Simulation summary

According to r2SCAN+SOC, IrRh2Pt (11-20) (R-3m, no. 166) (5.4 Å film) has a vacuum work function of 5.00 eV.
According to rev-vdW-DF2, Nb5Al (010) (Cmmm, no. 65) (6.8 Å film) has a vacuum work function of 4.99 eV.
According to r2SCAN, ordered W1.5Mo1.5Al (10-10) (R32, no. 155) (8.1 Å film) has a vacuum work function of 4.35 eV.
At the LDA level, NbMo6 (0001) (R-3m, no. 166) (19.1 Å film) shows a vacuum work function of 4.34 eV.
According to HISS+SOC, a (110) film of MgYAuCu (about 7 Å thick) has a vacuum work function of 3.28 eV.
According to PBEsol, Sc2MnC2 (001) (C2/m, no. 12) (10.8 Å film) has a vacuum work function of 3.29 eV.
At the HSE06 level, a (001) film of Sc3BiTe2 (about 12 Å thick (on the ordered crystal's own axes), with S for the outermost Te) shows a vacuum work function of 3.01 eV.
At the PBEsol level, the (010) surface of Ba6Mg5Ag (Cmmm) (9.0 Å film) shows a vacuum work function of 2.71 eV.